Computed values

Formula, Case, Functional, "ΔE_ZPE for the reaction, from isolated reactants to product [eV]"
Si(100)-(2×1):F with one F on each dimer atom, "etch step F(g) → F (on its neighbour Si), with the surface's Si-Si parted (the first reaction of F• near the Si-Si back bond of (*Si)2SiF2; once the site has reacted with 1 F2), 1.18 nm² surface cell", r2SCAN+rVV10, 0.05